Calculated properties

At the r2SCAN level, hexagonal tungsten disilicide (P6222, No. 180) shows a bulk modulus of 238 GPa. In experiments on WSi2 (I4/mmm), the bulk modulus is 222 GPa.

At the r2SCAN+U level, Cu2OsSbO6 (R-3, No. 148) shows a bulk modulus of 211 GPa.